First-principles data

We ran r2SCAN+rVV10//rev-vdW-DF2 on the dissociation of Mo(NH3)(CO)5* into Mo(NH3)(CO)4* and CO* on Mo/N-terminated β-Mo2N(001) (remark: the same calculation in rev-vdW-DF2 missed its lab check; an earlier saddle may be higher; the saddle is mainly another motion than the bond's breaking) and found that its reaction barrier measured from the adsorbed reactant is 0.57 eV. When isomerization of cyclic CCHCHCHCH(ads) to CHCHCHCHC(ads) over N/Ti-terminated TiN (100) is calculated with optB88-vdW//rev-vdW-DF2 (remark: the same calculation in rev-vdW-DF2 missed its lab check), the reaction barrier measured from the adsorbed reactant is 1.90 eV. We ran r2SCAN+rVV10//rev-vdW-DF2 on the reaction cyclo[C(CHCH)CCHCHCHCH]* → cyclo[C(CCH)CCHCHCHCH]* + H* on Ru(10-15) (remark: the same calculation in rev-vdW-DF2 missed its lab check) and found that its reaction barrier measured from the adsorbed reactant is 0.25 eV. We ran optB88-vdW//rev-vdW-DF2 on CH2CCHC(CH2)O(ads) → CH2C(O)CHCCH(ads) + H(ads) on the Mo(110) surface (remark: the same calculation in rev-vdW-DF2 missed its lab check) and found that its reaction barrier measured from the adsorbed reactant is 0.46 eV.